DFT results

tetragonal GaB2N2P (#119)
functional: r2SCAN meta-GGA
cell volume per atom: 9.6 Å³/atom

triclinic Ge3Se4O2 (#1)
functional: r2SCAN meta-GGA
static ε_r: 10.4